Simulation summary

HfWO4 (Cmmm), (010) surface, 10.5 Å film by DFT-PBE => mean distance to the nearest neighbour 1.998 Å, distance between the film's outermost nuclei 9.528 Å, shortest distance between two atoms 1.913 Å
Pd (palladium), (10-10) film, thickness ≈ 9 Å, Ni substituted for the outermost Pd by DFT-PBEsol => mean distance to the nearest neighbour 2.493 Å, height between the outermost atoms 6.533 Å, distance from a replaced site to the nearest atom of the rest of the film 2.493 Å
CdHgSTe (R3m), (11-20) surface plane, 4.4 Å thick by DFT-PBEsol => mean distance to the nearest neighbour 2.535 Å, distance between the film's outermost nuclei 3.023 Å, shortest distance between two atoms 2.466 Å
Si3N4 (silicon nitride), (0001) film, thickness ≈ 7 Å, Sb substituted for the outermost N by DFT-PBEsol => mean distance to the nearest neighbour 1.794 Å, height between the outermost atoms 8.592 Å, distance from a replaced site to the nearest atom of the rest of the film 2.906 Å
GeSiN2O, (100) film, about 10 Å thick, orientation given in the ordered crystal's axes, with phosphorus in place of the outermost nitrogen by DFT-PBEsol => mean distance to the nearest neighbour 1.736 Å, height between the outermost atoms 9.549 Å, distance from a replaced site to the nearest atom of the rest of the film 2.103 Å
zinc-blende GaN (F-43m), (110) surface, 7.9 Å film by DFT-PBEsol => mean distance to the nearest neighbour 1.902 Å, distance between the film's outermost nuclei 6.427 Å, shortest distance between two atoms 1.844 Å
LaCI (C2/m), sheet, 2-layer slab by PBE+D3(BJ) => mean distance to the nearest neighbour 2.359 Å, height between the outermost atoms 18.07 Å, mean spacing of the layers 10.70 Å
rock-salt lutetium monosulfide (Fm-3m), (1 1 0) surface plane, 9.4 Å thick by DFT-PBEsol => mean distance to the nearest neighbour 2.610 Å, distance between the film's outermost nuclei 7.669 Å, shortest distance between two atoms 2.550 Å
cubic palladium diselenide, (0 0 1) surface plane, 9.4 Å thick by DFT-PBE => mean distance to the nearest neighbour 2.473 Å, distance between the film's outermost nuclei 7.873 Å, shortest distance between two atoms 2.399 Å
BaCaZr2O6 (Imm2), (1 0 0) surface plane, 8.9 Å thick by DFT-PBE => mean distance to the nearest neighbour 2.118 Å, distance between the film's outermost nuclei 7.710 Å, shortest distance between two atoms 1.918 Å
Ta2TiC3 (P-3m1), (10-10) surface plane, 5.4 Å thick by DFT-PBE => mean distance to the nearest neighbour 2.026 Å, distance between the film's outermost nuclei 4.218 Å, shortest distance between two atoms 2.005 Å
MoSi2-type Au2Al (I4/mmm), (0 0 1) surface plane, 8.7 Å thick by DFT-PBEsol => mean distance to the nearest neighbour 2.708 Å, distance between the film's outermost nuclei 7.110 Å, shortest distance between two atoms 2.673 Å
Ag2In5 (C2/m), (0 0 1) surface plane, 14.2 Å thick by DFT-PBEsol => mean distance to the nearest neighbour 2.919 Å, distance between the film's outermost nuclei 13.35 Å, shortest distance between two atoms 2.834 Å
LiSi2N3, (110) film, about 9 Å thick, orientation given in the ordered crystal's axes, with copper in place of the outermost lithium by DFT-PBE => mean distance to the nearest neighbour 1.746 Å, height between the outermost atoms 8.352 Å, distance from a replaced site to the nearest atom of the rest of the film 1.881 Å
CdPbSn2Cl8, sheet by DFT-PBE => mean distance to the nearest neighbour 2.774 Å, height between the outermost atoms 3.094 Å, lattice constant a 8.436 Å, lattice constant b 14.61 Å, mean distance from Pb to its 6 nearest neighbours 2.927 Å, mean distance from Cd to its 6 nearest neighbours 2.699 Å
FeSb2 (iron diantimonide), (010) film, thickness ≈ 13 Å, P substituted for the outermost Sb by DFT-PBEsol => mean distance to the nearest neighbour 2.384 Å, height between the outermost atoms 10.39 Å, distance from a replaced site to the nearest atom of the rest of the film 2.128 Å
MnCoNi2 (F-43m), (1 1 0) surface plane, 5.9 Å thick by DFT-PBEsol => mean distance to the nearest neighbour 2.363 Å, distance between the film's outermost nuclei 4.202 Å, shortest distance between two atoms 2.299 Å
monoclinic HfO2 (P21/c), (001) surface, 10.4 Å film by DFT-PBEsol (remark: doubtful: the cells may differ in a second way, such as a distortion that only some of them made, so their differences needn't come from the stated change) => mean distance to the nearest neighbour 2.012 Å, shortest distance between two atoms 1.952 Å
Ba2SnPbO6 (I4/m), (100) surface, 11.8 Å film by DFT-r2SCAN => mean distance to the nearest neighbour 2.165 Å, distance between the film's outermost nuclei 11.33 Å, shortest distance between two atoms 1.948 Å
Cu2TlSe2 (I4/mmm), (1 0 1) surface plane, 3.7 Å thick by DFT-PBEsol => mean distance to the nearest neighbour 2.464 Å, distance between the film's outermost nuclei 2.475 Å, shortest distance between two atoms 2.287 Å
IrNiSi2 (Pmc21), (0 1 0) surface plane, 17.9 Å thick by DFT-PBE => mean distance to the nearest neighbour 2.334 Å, distance between the film's outermost nuclei 16.77 Å, shortest distance between two atoms 2.310 Å
LiGaS2 (lithium thiogallate) (Pmn21), (1 0 0) surface plane, 17.1 Å thick by DFT-PBEsol => mean distance to the nearest neighbour 2.259 Å, distance between the film's outermost nuclei 16.03 Å, shortest distance between two atoms 2.143 Å
TiTaO4 (I-4m2), (1 0 0) surface plane, 3.9 Å thick by DFT-PBE => mean distance to the nearest neighbour 1.906 Å, distance between the film's outermost nuclei 2.407 Å, shortest distance between two atoms 1.842 Å
TiCo3, (111) film, thickness ≈ 8 Å, Pt substituted for the outermost Co by DFT-PBEsol => mean distance to the nearest neighbour 2.463 Å, height between the outermost atoms 6.665 Å, distance from a replaced site to the nearest atom of the rest of the film 2.543 Å
YScInN3 (Imm2), (0 1 0) surface plane, 9.4 Å thick by DFT-PBEsol => mean distance to the nearest neighbour 2.255 Å, distance between the film's outermost nuclei 7.066 Å, shortest distance between two atoms 2.184 Å
FeSi-type RuGe, (0 0 1) surface plane, 9.8 Å thick by DFT-PBE => mean distance to the nearest neighbour 2.479 Å, distance between the film's outermost nuclei 8.165 Å, shortest distance between two atoms 2.457 Å
rhombohedral bismuth, (11-20) surface plane, 6.8 Å thick by DFT-PBEsol => mean distance to the nearest neighbour 2.927 Å, distance between the film's outermost nuclei 4.276 Å, shortest distance between two atoms 2.843 Å
TaW (Cmmm), (1 0 0) surface plane, 6.4 Å thick by DFT (LDA) => mean distance to the nearest neighbour 2.623 Å, distance between the film's outermost nuclei 4.667 Å, shortest distance between two atoms 2.608 Å
Mo2ReS6 (Cm), sheet, 2-layer slab by PBE+D3(BJ) => mean distance to the nearest neighbour 2.386 Å, height between the outermost atoms 9.171 Å, mean spacing of the layers 5.988 Å
orthorhombic molybdenum digermanide, (1 0 0) surface plane, 12.6 Å thick by DFT-PBEsol => mean distance to the nearest neighbour 2.574 Å, distance between the film's outermost nuclei 11.63 Å, shortest distance between two atoms 2.539 Å
ZrSSe (P3m1), sheet, 1 layer thick by PBE+D3(BJ) => mean distance to the nearest neighbour 2.604 Å, height between the outermost atoms 3.050 Å, lattice constant a 3.702 Å
ZrO2 (zirconium dioxide), (010) film, thickness ≈ 8 Å, Ti substituted for the outermost Zr by DFT-PBE => mean distance to the nearest neighbour 1.958 Å, height between the outermost atoms 6.658 Å, distance from a replaced site to the nearest atom of the rest of the film 1.795 Å